## cubic CoMnPtTi in F-43m
PBEsol+DMFT results
largest local d moment surviving at long times in the paramagnet: 3.670 μ_B
largest equal-time local magnetic moment of any d shell: 3.800 μ_B

## tetragonal AgCr$_{2}$O$_{8}$Sc in I-4m2, neutral oxygen vacancy (3-fold site), vs. pure elements, 36 atoms/cell
DFT-r2SCAN results
remark: doubtful
ΔE$_{f}$: 2.43 eV